transition-state theory on ωB97M-V//r2SCAN+rVV10 gives the reaction C3H9OSi* + H* → C3H10OSi at a full inhibitor layer of (dimethylamino)trimethylsilane (bound by SiMe3(NMe2) + H* → SiC3H9* + C2H7N; 2.8 per nm²) on amorphous SiO2 with 4.1 OH per nm² (1.45 nm² cell) (remark: r2SCAN+rVV10 missed its lab check on layers' densities and losses; a lower path may exist; an unconfirmed saddle; one patch of a glass that a learned potential made; the loss may only thin the layer; the slab has a lower form; with estimated vibrations) a log10 of the site-normalized net reaction rate in s⁻¹ at 150 °C, with competing channels neglected of -5.7, a log10 of the site-normalized net reaction rate in s⁻¹ at 250 °C, with competing channels neglected of -1.7, a log10 of the site-normalized net reaction rate in s⁻¹ at 350 °C, with competing channels neglected of 0.8 and a log10 of the site-normalized net reaction rate in s⁻¹ at 450 °C, with competing channels neglected of 2.6.